Calculated properties

CrW8 (space group I4/mmm, #139) by HSE06 -> formation enthalpy 0.14 eV per atom
Ag2TeS3 (space group Cc) by TPSS (remark: doubtful: it includes the strain energy of another functional's geometry) -> formation enthalpy 0.03 eV per atom
NiPdNa2O4 (space group P2/m, #10) by AM05 (remark: doubtful: it includes the strain energy of another functional's geometry) -> formation enthalpy -1.00 eV per atom
ReRb2Br6 (space group Fm-3m, #225) by LDA (remark: not the ground state) -> formation enthalpy -1.28 eV per atom
ScSbTe (space group Pnma, #62) by optB88-vdW (remark: doubtful: it includes the strain energy of another functional's geometry) -> formation enthalpy -0.88 eV per atom
Al5PSb4 (space group I-4, #82) by r2SCAN (remark: doubtful: it includes the strain energy of another functional's geometry) -> formation enthalpy -0.33 eV per atom
Fe5V4Nb (space group P4/mmm, #123) by OFR2 (remark: doubtful: it includes the strain energy of another functional's geometry) -> formation enthalpy -0.13 eV per atom
MnBaP2Se8 (space group P-3, #147) by PBEsol -> formation enthalpy -0.48 eV per atom
Sn2TaS2Se4 (space group C2/m, #12) by HSE06+D3(BJ) (remark: doubtful: it includes the strain energy of another functional's geometry) -> formation enthalpy -0.59 eV per atom
Hg4CdSe2S3 (space group C2, #5) by PBEsol -> formation enthalpy -0.26 eV per atom
Ga3AlN4 (space group Cm) by PET-OMat-S (machine-learned potential) -> formation enthalpy -0.75 eV per atom
PtYP (space group P-6m2, #187) by HSE06 (remark: doubtful: it includes the strain energy of another functional's geometry) -> formation enthalpy -1.58 eV per atom
Nb2PtS6 (space group C2/m, #12) by r²SCAN+D3(BJ) -> formation enthalpy -1.05 eV per atom
K2SBr6 (space group Fm-3m, #225) by r2SCAN -> formation enthalpy -1.01 eV per atom
Co4IrRu2 (space group R3m, #160) by r2SCAN (remark: doubtful) -> formation enthalpy 0.14 eV per atom
Zr2HfC3 (space group I4/mmm, #139) by HSE06 (remark: doubtful: it includes the strain energy of another functional's geometry) -> formation enthalpy -1.02 eV per atom
CoCaBaN2 (space group C2/m, #12) by r2SCAN (remark: doubtful) -> formation enthalpy -0.67 eV per atom
Mn5Cr (space group Amm2, #38) by PBEsol -> formation enthalpy 0.05 eV per atom
V2IrTe6 (space group C2/m) by HSE06 (remark: doubtful: it includes the strain energy of another functional's geometry) -> formation enthalpy -0.48 eV per atom
NbMg2N3 (space group C2/c, #15) by r2SCAN -> formation enthalpy -1.30 eV per atom
V3GaC (space group Cmcm) by PBEsol -> formation enthalpy -0.48 eV per atom
Ir5Mo4Mg (space group P4/mmm, #123) by PBEsol -> formation enthalpy -0.31 eV per atom
Hf2RhZn (space group P4/mmm) by SevenNet-0 (machine-learned potential) -> formation enthalpy -0.53 eV per atom
Ag6Na4RbCsP4 (space group P2/m, #10) by LDA (remark: doubtful: it includes the strain energy of another functional's geometry) -> formation enthalpy -0.29 eV per atom